DFT results

Within ωB97X-D3(BJ), gaseous ZrCl3(hfac)⁻ (doublet, anion of: trichloro(hexafluoroacetylacetonato)zirconium) is found to have a spin population on the hfacac ligand (Hirshfeld) of 0.93.